First-principles data

We ran HSE06 hybrid DFT on Mg on Ga's site next to a vacancy of P in zinc-blende GaP (space group F-43m) (charge -3, spin 1/2, about Cs symmetry, nucleus: P with 3 Ga at 2.33 to 2.34 Å and 1 Mg at 2.59 Å, 4.28 Å from the atom with the most spin, mean of 2 alike) (remark: the isotropic part lacks core polarization) and found that its ³¹P Fermi contact hyperfine constant is 29.5 MHz and its ³¹P anisotropic hyperfine coupling constant b (A∥ = a + 2b) is 3.01 MHz.